Calculated properties

Within AFQMC on cohesion (against r²SCAN), Cs2SiP2 [Ibam] is found to have an AFQMC correction to E_coh of 0.09 eV atom⁻¹.
Within diffusion Monte Carlo on cohesion (with LDA's fixed nodes, against r²SCAN), Sc2Se3 [Fddd] is found to have a diffusion Monte Carlo correction to the cohesive energy of -0.11 eV atom⁻¹.
NiH6C4O6 [P21/c] was studied in r²SCAN+U+rVV10, where its B0 equals 16 GPa.
Fe2AuAs [P4/mmm] was studied in r²SCAN+rVV10, where its heat of formation equals 0.20 eV atom⁻¹.